Computed values

orthorhombic TaW<sub>3</sub> (Cmcm) by optB88-vdW -> formation enthalpy -0.1 eV/atom
In3TeSeS (#156) by DFT-HSE06 (remark: doubtful: it includes the strain energy of another functional's geometry) -> formation enthalpy -0.4 eV/atom
trigonal SbSCl (P3m1) by r²SCAN+D3(BJ) -> formation enthalpy -0.6 eV/atom
RbLiSe (P4/nmm) by DFT-PBEsol -> formation enthalpy -1.2 eV/atom
LuPd2Ge2 (I4/mmm) by DFT-PBEsol -> formation enthalpy -0.8 eV/atom
orthorhombic W<sub>2</sub>RhNi (Pmm2) by optB88-vdW -> formation enthalpy -0.1 eV/atom
Y2RhAgAl4 (#38) by MS0 -> formation enthalpy -0.7 eV/atom
rhombohedral Sr<sub>2</sub>Ir<sub>3</sub>Ag (R-3m) by PET-OMat-S (machine-learned potential) -> formation enthalpy -0.2 eV/atom